First-principles data

SiO2 (space group Ama2), +2% biaxial strain in the (100) plane, other dimensions held by GGA-PBEsol -> CBM effective mass 0.57 m0; vs lab value: SiO2 (amorphous): electron mass 0.5 m_e (film, tunnelling effective mass, thermally grown thin oxide, Fowler-Nordheim tunnelling)
AlInPAs (space group Pmm2), (001) biaxial strain, ε = +0.75% by GGA-PBEsol -> average volume per atom 24.2 A^3/atom
TiMoS2Te2 (space group P-6m2) by LDA -> total magnetic moment per atom 0.00 μ_B/atom
Ga3SbS4 (space group I4/mmm), -4.5% biaxial strain in the (001) plane by r²SCAN -> strain perpendicular to the (001) plane 4.065 %
D019 Ti3Sn (space group P63/mmc) by GGA-PBEsol -> DOS near EF (about ±0.2 eV) 1.024 states/eV per atom
TaBiSr2O6 (space group Pmm2) by LDA (remark: doubtful) -> CBM effective mass 0.96 m0
Mo7WN8 (space group P-6m2) by GGA-PBEsol -> frequency of the lowest Γ-point optical mode (negative values denote imaginary frequencies) 65.14 cm⁻¹
AlGaAg2S4 (space group I-4), (001)-plane biaxial strain: +2.4%, cell clamped out of plane by GGA-PBEsol (remark: without LO-TO splitting) -> highest-frequency Γ mode without LO–TO splitting 399 cm⁻¹
SnSi3 (space group P3m1), ε_[1-100] = +1.2%, uniaxial by r²SCAN -> frequency of the lowest Γ-point optical mode (negative values denote imaginary frequencies) 72.99 cm⁻¹
GeSi3O8 (space group Fmm2), at 6 gigapascals by HSE06@PBE -> computed band gap 6.88 eV
MoVS3Se (space group P3m1) by r2SCAN+rVV10 -> DOS near EF (about ±0.2 eV) 0.092 states/eV per atom, spin polarization ratio near the Fermi energy -47.88 %, maximum local spin moment 0.989 μ_B
MnP-type nickel monogermanide by LDA (remark: doubtful: it includes the strain energy of another functional's geometry) -> formation energy per atom -0.38 eV atom⁻¹